crystal & space group & system & functional & average Poisson strain [%] \\
\hline
tetragonal CuMnSb & I-4m2, #119 & uniaxial [110] strain of +3% & GGA-PBEsol & -1.184 \\